With LDA, we obtain for a 2D sheet of monoclinic HfZrS₃Te in Cm (thickness of 2 layers) (remark: doubtful) an electron work function of 5.29 eV.

Calculations on a neutral In-on-As antisite defect (next to 4 In) in trigonal In₂GaPAs₂ in P3m1 (24-atom supercell, elemental reference states) with PBE+D4 (remark: doubtful: it includes the strain energy of another functional's geometry) yield an energy of formation of 1.80 eV.